Simulation summary

VGeBi (I4mm)
functional: PBEsol+DMFT
calculated bandgap energy: 0.00 eV

tetragonal SiS2, ε_biax = +1.6% in the (001) plane
functional: MS-PBEl
calculated bandgap energy: 3.95 eV

Y3Cd2Ag (No. 123)
functional: HISS+SOC
calculated bandgap energy: 0.00 eV

Pb2Si (P3m1)
functional: LDA (VWN)
calculated bandgap energy: 0.00 eV

Mg4Au4Cd3Ga (No. 215)
functional: r2SCAN+rVV10
calculated bandgap energy: 0.00 eV

GaIn4AsN4 (Cm)
functional: TASK
calculated bandgap energy: 0.00 eV

Pb2SnS3 (Immm)
functional: BEEF-vdW
calculated bandgap energy: 0.34 eV

Ge3SSe5 (P3m1)
functional: HSE06+D3(BJ)
calculated bandgap energy: 0.30 eV